compound; symmetry; system; functional; result
Ti5Fe3; Cmmm; -; PBEsol; bulk modulus 175 GPa
AgZrNO; P4/mmm; at 10 GPa; r2SCAN-L; volume per atom 11.8 Å3/atom